Calculated properties

We ran r2SCAN+rVV10 on a substrate-free HfO2 film 6 cation layers thick, cut parallel to the (101) plane of the tetragonal P42/nmc crystal (indexed with a = 3.6 Å, b = 3.6 Å, c = 5.2 Å, no adsorbates, Ca-doped in the first cation layer, 1 Ca on Hf sites and 1 O vacancy per 45 Å² cell) (remark: not checked against measurements; includes the doped film's leaving its phase) and found that its mean effective coordination number (ECoN) of Ca is 6.7, its average length of the bonds formed by calcium is 2.418 Å, its ⟨q_Bader⟩ of Ca is 1.62 e, its d_min(Ca–V_O) is 4.13 Å and its mean bond-vector change far from the dopant atoms is 0.49 Å.